{"formula": "(100)-oriented HgZnSe2 surface", "sg": "Pna2_1", "case": "film thickness 3.6 Å", "xc": "MACE-MPA-0 (machine-learned potential)", "E_surf [J/m²]": 0.1}
{"formula": "(010)-oriented Cs2LiSb surface", "sg": "Cmcm", "case": "film thickness 13.1 Å", "xc": "HSE", "E_surf [J/m²]": 0.4}
{"formula": "Cs2Zn2STe2", "sg": "C2/m", "case": "(110) surface, 8.2 Å film", "xc": "PBEsol+D3(BJ)", "remark": "doubtful: it includes the strain energy of another functional's geometry", "E_surf [J/m²]": 0.4}
{"formula": "(110)-oriented Y5NiSe4 surface", "sg": "I4/m", "case": "film thickness 12.6 Å", "xc": "LDA", "remark": "doubtful: it includes the strain energy of another functional's geometry", "E_surf [J/m²]": 0.9}
{"formula": "(11-20)-oriented InAl3As2Sb2 surface", "sg": "R3m", "case": "film thickness 6.4 Å", "xc": "GGA-PBEsol", "E_surf [J/m²]": 0.6}
{"formula": "BaMgAuGa2", "sg": "Imm2", "case": "(100) surface, 8.9 Å film", "xc": "GGA-PBEsol", "E_surf [J/m²]": 0.9}
{"formula": "(001)-oriented SnF3 surface", "sg": "Fm-3m", "case": "film thickness 4.3 Å", "xc": "HSE", "E_surf [J/m²]": 0.2}
{"formula": "(110)-oriented MgYPt2 surface", "sg": "Fm-3m", "case": "film thickness 4.7 Å", "xc": "GGA-PBEsol", "E_surf [J/m²]": 1.1}